DFT results

We ran HSE06+D3(BJ) on monoclinic CdHgS2 (C2) (remark: doubtful: it includes the strain energy of another functional's geometry) and found that its energy of mixing ΔE_mix (reference states: HgS and CdS, both in space group P3221) is 18.65 meV atom⁻¹. We ran HSE06+D3(BJ) on triclinic Cd5HgS6 (P1) (remark: doubtful: it includes the strain energy of another functional's geometry) and found that its energy of mixing ΔE_mix (reference states: HgS and CdS, both in space group P3221) is 6.784 meV atom⁻¹.